DFT results

Calculations on monoclinic TiNbRu4Rh2Al4 [C2/m] with HSE06 yield a calculated energy gap of 0.00 eV.
With LDA, we obtain for rhombohedral Ti2GeC [R3m] a calculated energy gap of 0.00 eV. Experimentally, Ti2GeC (P63/mmc) has a band gap of 0 eV (a metal, no gap).
With LDA, we obtain for Sc3Ru2Cu [P4/mmm] a calculated energy gap of 0.00 eV.
Calculations on monoclinic Na2N2Cl [C2/m] with HSE06 yield a calculated energy gap of 0.00 eV.
With revM06, we obtain for orthorhombic CsZnI3 [Cmc21] (at 1.5 GPa) a calculated energy gap of 5.65 eV.
With B3LYP, we obtain for B5PAsSb3 [R3m] (+0.75% biaxial strain in the (10-10) plane) a calculated energy gap of 1.72 eV.
Calculations on L12 PtCu3 (+2.4% biaxial strain in the (001) plane) with MS2 yield a calculated energy gap of 0.00 eV. Measurements on unstrained PtCu3 (ordered L1_2, Pm-3m) find a band gap of 0 eV (metallic, no gap).
With HSE06, we obtain for Cs2ThI6 [P-3m1] a calculated energy gap of 3.98 eV.
With SOGGA, we obtain for trigonal MoTaCN [P31m] a calculated energy gap of 0.00 eV.
With GW (G₀W₀@r2SCAN), we obtain for orthorhombic Na4Au2PSb [Amm2] a calculated energy gap of 0.77 eV.
With GW (G₀W₀@r2SCAN), we obtain for KMgSb [P4/nmm] a calculated energy gap of 2.40 eV.
Calculations on tetragonal Ac2SeSBr2 [P-4m2] with HSE06 yield a calculated energy gap of 3.82 eV.